Simulation summary

Calculations on InAu2Ag in F-43m with GGA-PBEsol yield a min. optical phonon freq. at Γ (imag. as negative) of 92.26 cm⁻¹.
With PET-OMat-S (machine-learned potential), we obtain for CeLaH6 in R-3m a min. optical phonon freq. at Γ (imag. as negative) of 68.64 cm⁻¹.
With PET-MAD-S 1.6 (machine-learned potential), we obtain for Ge3C in P-4m2 a min. optical phonon freq. at Γ (imag. as negative) of 123.6 cm⁻¹.
Calculations on cubic TiS2 in Fd-3m (+2.25% biaxial strain in the (001) plane) with PET-OMAD-S+D3(BJ) (machine-learned potential) yield a min. optical phonon freq. at Γ (imag. as negative) of 116.8 cm⁻¹.